Simulation summary

4H-SiC (space group No. 186), Na at the C position, Wyckoff 2b site, 4-fold coordinated by Si, mean neighbour distance 1.88 Å
functional: r2SCAN with HSE06 band edges
remark: a lower state may be missing; the host's gap may be too narrow
transition level above valence band (+2/+1): 1.72 eV
transition level below conduction band (+2/+1): 1.42 eV

an extra Al atom in amorphous Si2N2O, mean over cells' lowest sites
functional: r2SCAN+rVV10 on r2SCAN geometries
remark: not checked against measurements; a learned potential made the glass; the guest binds to a flaw of the glass in some cells; a charge between them is left out, as it didn't stay on the guest
transition level above valence band (+3/+1): 0.50 eV